Calculated properties

At the r²SCAN level, Hf2 P3 Se1 [P4mm, #99] shows a magnetic moment of 0.00 μB/atom.